First-principles data

Calculations on CaAl2ZrO6 (R3, rhombohedral) with DFT-LDA (remark: doubtful: it includes the strain energy of another functional's geometry) yield a formation energy from the elements of -3.5 eV per atom.